crystal	symmetry	functional	energy of formation [eV/atom]
Sm2RuGe2	C2/m, No. 12	r²SCAN	-0.8
MgZr2C	R3m, No. 160	r²SCAN	-0.5
CrSb2	Pnnm, No. 58	optB86b-vdW	0.1
MgHfIrIn	P4mm, No. 99	r²SCAN	-0.5
BiMnO3	C2/c	r²SCAN0	-1.6
NaMoO2	P2/c, No. 13	r²SCAN+U	-2.0
Laves phase CsBi2	Fd-3m, No. 227	HSE06, corrected for spin-orbit coupling	-0.3
Sr5SbP2	I4/mcm, No. 140	r²SCAN+rVV10	-1.3
Ca4BiSe2	Cmcm, No. 63	r²SCAN+rVV10	-1.7
half-Heusler HfPdSn	-	MS2	-0.8
Sr5BiP2	I4/mcm	r²SCAN+rVV10	-1.2